[DD-PBE0 on HSE06 geometries] tetragonal GeO₂, N replacing O paired with N replacing O, charge -1, spin 1/2, about C1 symmetry, nucleus: Ge with 2 N at 1.83 to 1.91 Å and 4 O at 1.89 to 2.00 Å, 1.91 Å from the atom with the most spin: ⁷³Ge NQCC (eQV_zz/h) = -33.5 MHz, ∫(ρ↑ − ρ↓) dV over the atom's Voronoi cell = -0.009 electrons